Calculated properties

When TiRh2Al3 (space group P4/mmm) is calculated with OFR2, the DOS within ~0.2 eV of EF is 0.419 states/eV per atom. When trilithium arsenate (Li3AsO4) (space group I-42m, No. 121) is calculated with PET-OMat-S (machine-learned potential), the bulk modulus K is 66 GPa. We ran HSE06 on the lead cadmium sulfide PbCd3S4 (space group Cm, No. 8) and found that its mean atomic volume is 26.5 A^3/atom. When MgCd4ZnS6 (space group P3m1) is calculated with TASK, the CBM effective mass is 0.25 m_0.